DFT results

Formula  Symmetry  Case  Method  Remark  Result
Cs2AgCl7  I4/mmm  -  evGW@r2SCAN  -  calculated band gap Eg 3.12 eV
RbCs5P2  P3m1  -  HSE06 hybrid DFT  -  calculated band gap Eg 0.41 eV
BaCaBi2O4I2  Amm2  +3% biaxial strain in (001), no Poisson relaxation  DFT-LDA  -  calculated band gap Eg 2.51 eV
Cs2AsF5  I4mm  -  DFT (PBEsol)  -  bulk modulus 17 GPa
Pd3CuAg2O6  P2/m  -  r2SCAN meta-GGA  without LO-TO splitting  maximum zone-center phonon frequency (no LO-TO splitting) 609 cm^-1
MgZn4  I4/m  lattice parameters set to MgAl4 values  DFT-LDA  -  calculated band gap Eg 0.00 eV
SbInO3  R3c  -  HSE12s  doubtful  calculated band gap Eg 4.42 eV
Ag6TeO6  R-3  -  MACE-MPA-0 (machine-learned potential)  -  formation energy -0.51 eV per atom
AgY2  P4/mmm  -  DFT (PBEsol)  -  single-crystal elastic constant C33 81.54 GPa; single-crystal elastic constant C44 37.96 GPa; unscreened plasma energy averaged over polarisation directions 3.462 eV; in-plane Drude plasma frequency 3.989 eV; Drude plasma frequency for light polarized along c 2.035 eV; direction-averaged ρλ 15.09 10⁻¹⁶ Ω m²
CaTl2SnSe4  I-42m  -  MACE-MPA-0 (machine-learned potential)  -  formation energy -0.78 eV per atom
TiRhCuGa  F-43m  biaxial ε∥ = +2.4%, (111) plane  DFT-LDA  -  electronic DOS in a window of about ±0.2 eV centered on the Fermi energy 0.808 states/eV per atom; average vF 2.760 10⁵ m/s; total energy per atom referenced to zero strain 14.22 meV/atom; average in-plane normal stress (+ tensile, − compressive) 7.240 GPa
In2Ga2N3As  Pmm2  biaxial ε∥ = +3.6%, (010) plane  r2SCAN meta-GGA  -  mean atomic volume 16.6 Å^3/atom
Ca2LaY  P4mm  -  DFT (PBEsol)  -  ΘD (elastic) 194.7 K
MgTa2Ti  P4/mmm  -  HSE06 hybrid DFT  -  mean atomic volume 18.5 Å^3/atom
AgBTe2  Cc  at p = 4 GPa  PET-OMAD-S (machine-learned potential)  -  mean atomic volume 21.9 Å^3/atom
Na2ZnSnSTe3  Cm  -  PBEsol+SOC  -  calculated band gap Eg 0.00 eV